{"compound": "TiSiO4", "space_group": "I41md", "method": "PBEsol+U", "hole effective mass (harmonic mean over directions) [m_0]": 1.586}
{"compound": "GeSiN2O", "space_group": "P21", "method": "GGA-PBEsol", "remark": "doubtful", "hole effective mass (harmonic mean over directions) [m_0]": 7.468}
{"compound": "Rb2FBr", "space_group": "P4/mbm", "system": "ε_[100] = -1%, uniaxial", "method": "GGA-PBE", "remark": "doubtful", "hole effective mass (harmonic mean over directions) [m_0]": 1.119}
{"compound": "Cs2CuBiF6", "space_group": "Fm-3m", "method": "LDA", "hole effective mass (harmonic mean over directions) [m_0]": 0.995}
{"compound": "InAl3P2As2", "space_group": "P3m1", "method": "optB88-vdW", "hole effective mass (harmonic mean over directions) [m_0]": 0.238}
{"compound": "B6N5As", "space_group": "R32", "method": "rev-vdW-DF2", "hole effective mass (harmonic mean over directions) [m_0]": 0.436}
{"compound": "Pb2LaNbO6", "space_group": "C2/m", "method": "GGA-PBE", "remark": "doubtful", "hole effective mass (harmonic mean over directions) [m_0]": 0.879}
{"compound": "YInN2", "space_group": "P3m1", "method": "LDA", "remark": "doubtful", "hole effective mass (harmonic mean over directions) [m_0]": 2.352}
{"compound": "GaAl3As4", "space_group": "Cm", "system": "+3% shear deformation between [001] and [010]", "method": "revPBE+D3(BJ)", "hole effective mass (harmonic mean over directions) [m_0]": 0.240}
{"compound": "Sr3HfTiO7", "space_group": "I4mm", "system": "biaxially strained by +1% in the (110) plane", "method": "GGA-PBEsol", "hole effective mass (harmonic mean over directions) [m_0]": 1.409, "E_strain [meV/atom]": 2.163, "average in-plane stress (tensile positive) [GPa]": 2.710}
{"compound": "GaAlN2", "space_group": "P3m1", "system": "+2% [1-100] uniaxial strain, lateral dimensions fixed", "method": "GGA-PBE", "hole effective mass (harmonic mean over directions) [m_0]": 0.601, "E_strain [meV/atom]": 4.633, "uniaxial stress (tension positive) [GPa]": 6.740}
{"compound": "YBiO2Te", "space_group": "I4mm", "method": "r²SCAN", "hole effective mass (harmonic mean over directions) [m_0]": 0.395}